First-principles data

rutile-type RuO2 by DFT (PBEsol) → electronic density of states at the Fermi level N(EF) 0.571 states/eV per atom